First-principles data

At the r2SCAN level, Sr3Ni8B8 (space group C2/m) shows a formation energy from the elements of -0.34 eV/atom. According to r2SCAN, Ag3PdGaO4 (space group P-1) has a total magnetic moment per atom of 0.00 Bohr magnetons per atom. According to r2SCAN+rVV10, Y2MnBBi (space group P2) has an atomic volume of 21.5 A^3/atom. According to r2SCAN, SrBi2MgSe5 (space group Pnma) (spin-restricted) has an atomic volume of 27.6 A^3/atom.